First-principles data

Formula & Space group & Theory & Remark & Mixing energy relative to Al and Ga in the Fm$\bar{3}$m structure [meV atom⁻¹] \\
\hline
AlGa3 & Pm-3m & rVV10 & doubtful: it includes the strain energy of another functional's geometry & 54.03 \\